Computed values

Crystal	Symmetry	Method	Result
PbIn2Br4	C2/m, monoclinic	r2SCAN+rVV10	electrons per atom (filled shells, Pb 6s) 2.0; band centre from the valence band top (filled shells, Pb 6s) -7.61 eV; electrons per atom (filled shells, Pb 6p) 1.4; electrons per atom (filled shells, In 5s) 1.8; band centre from the valence band top (filled shells, In 5s) -2.98 eV; electrons per atom (filled shells, In 5p) 0.9
C18H13NO	C2/c, monoclinic	r2SCAN+rVV10	electrons per atom (filled shells, C 2p) 2.7; band centre from the valence band top (filled shells, C 2p) -5.66 eV; electrons per atom (filled shells, H 1s) 0.7; band centre from the valence band top (filled shells, H 1s) -6.74 eV; electrons per atom (filled shells, O 2p) 4.0; band centre from the valence band top (filled shells, O 2p) -5.98 eV
La2Zn3	Fdd2, orthorhombic	DFT-r2SCAN	electrons per atom (filled shells, La 5d) 2.7; band centre from the Fermi level (filled shells, La 5d) -1.43 eV; electrons per atom (filled shells, La 4f) 0.2; band centre from the Fermi level (filled shells, La 4f) -0.94 eV; electrons per atom (filled shells, Zn 3d) 9.9; band centre from the Fermi level (filled shells, Zn 3d) -7.18 eV
Ga2GeSe4	Cccm, orthorhombic	DFT-r2SCAN	electrons per atom (filled shells, Ga 4s) 1.0; band centre from the valence band top (filled shells, Ga 4s) -6.74 eV; electrons per atom (filled shells, Ga 4p) 1.7; electrons per atom (filled shells, Ge 4s) 2.0; band centre from the valence band top (filled shells, Ge 4s) -6.94 eV; electrons per atom (filled shells, Ge 4p) 1.7
BaPd4Bi2	I4/mcm, tetragonal	DFT-r2SCAN	electrons per atom (filled shells, Ba 5p) 6.0; band centre from the Fermi level (filled shells, Ba 5p) -13.88 eV; electrons per atom (filled shells, Pd 4d) 9.5; band centre from the Fermi level (filled shells, Pd 4d) -2.74 eV; electrons per atom (filled shells, Bi 6s) 1.7; band centre from the Fermi level (filled shells, Bi 6s) -11.31 eV
Ce3Cu4Sn4	Immm, orthorhombic	DFT-r2SCAN	electrons per atom (filled shells, Ce 5d) 2.3; band centre from the Fermi level (filled shells, Ce 5d) -2.21 eV; electrons per atom (filled shells, Ce 4f) 1.1; band centre from the Fermi level (filled shells, Ce 4f) -0.34 eV; electrons per atom (filled shells, Cu 3d) 9.7; band centre from the Fermi level (filled shells, Cu 3d) -2.91 eV
CaY2Ni4Al2	C2/m	DFT-r2SCAN	electrons per atom (filled shells, Y 4d) 2.1; band centre from the Fermi level (filled shells, Y 4d) -2.11 eV; electrons per atom (filled shells, Ni 3d) 8.9; band centre from the Fermi level (filled shells, Ni 3d) -1.89 eV; electrons per atom (filled shells, Al 3p) 2.6; band centre from the Fermi level (filled shells, Al 3p) -2.68 eV
NiPt6Sb	Fmmm, orthorhombic	DFT-r2SCAN	electrons per atom (filled shells, Sb 5p) 3.2; band centre from the Fermi level (filled shells, Sb 5p) -5.77 eV
RbMgInO3	Cmcm, orthorhombic	DFT-r2SCAN	electrons per atom (filled shells, O 2p) 5.2; band centre from the valence band top (filled shells, O 2p) -1.62 eV
La2RhPdGe4	Amm2	DFT-r2SCAN	electrons per atom (filled shells, La 5d) 2.1; band centre from the Fermi level (filled shells, La 5d) -2.42 eV; electrons per atom (filled shells, La 4f) 0.2; band centre from the Fermi level (filled shells, La 4f) -1.71 eV; electrons per atom (filled shells, Rh 4d) 8.3; band centre from the Fermi level (filled shells, Rh 4d) -2.78 eV
Zr2PdSb3	P-4m2, tetragonal	DFT-r2SCAN	electrons per atom (filled shells, Sb 5p) 3.5; band centre from the Fermi level (filled shells, Sb 5p) -2.73 eV
HfTi4Ta3N8	R-3m, rhombohedral	DFT-r2SCAN	electrons per atom (filled shells, N 2p) 4.2; band centre from the Fermi level (filled shells, N 2p) -6.16 eV
K3TbGe3O8(OH)2	Pnma, orthorhombic	DFT-r2SCAN	electrons per atom (filled shells, K 3p) 6.0; band centre from the valence band top (filled shells, K 3p) -11.33 eV; electrons per atom (filled shells, Tb 5d) 1.2; band centre from the valence band top (filled shells, Tb 5d) -1.93 eV; electrons per atom (filled shells, Ge 4s) 0.6; band centre from the valence band top (filled shells, Ge 4s) -6.60 eV
SrSn2F11	Cmmm, orthorhombic	DFT-r2SCAN	electrons per atom (filled shells, Sn 5s) 0.5; band centre from the valence band top (filled shells, Sn 5s) -5.71 eV; electrons per atom (filled shells, Sn 5p) 0.6; band centre from the valence band top (filled shells, Sn 5p) -3.16 eV; electrons per atom (filled shells, F 2p) 5.6; band centre from the valence band top (filled shells, F 2p) -1.53 eV
K2PtS2	Immm	DFT-r2SCAN	electrons per atom (filled shells, K 3p) 6.0; band centre from the valence band top (filled shells, K 3p) -14.15 eV; electrons per atom (filled shells, Pt 5d) 8.7; band centre from the valence band top (filled shells, Pt 5d) -2.68 eV; electrons per atom (filled shells, S 3p) 4.9; band centre from the valence band top (filled shells, S 3p) -2.93 eV
YRuB2	Pnma, orthorhombic	DFT-r2SCAN	electrons per atom (filled shells, Y 4d) 2.0; band centre from the Fermi level (filled shells, Y 4d) -2.76 eV; electrons per atom (filled shells, Ru 4d) 7.1; band centre from the Fermi level (filled shells, Ru 4d) -2.76 eV; electrons per atom (filled shells, B 2p) 2.5; band centre from the Fermi level (filled shells, B 2p) -3.89 eV